Computed values

| Formula | Symmetry | Case | Functional | Minimum interatomic distance r_min for Nb-Nb pairs [Å] | Minimum interatomic distance r_min for Nb-W pairs [Å] | Minimum interatomic distance r_min for W-W pairs [Å] |
|---|---|---|---|---|---|---|
| tungsten | Im3̄m | randomly distributed substitutional Nb on W sites, 25.0 per 100 lattice sites | PBEsol | 2.73 | 2.69 | 2.68 |